At the r²SCAN+rVV10 level, Ba2ZnSbTe5 [Cmc21] shows an abs(CQ) for Sb of 57.3 MHz and a Sb NQR frequency ν_NQR (highest line) of 17.2 MHz.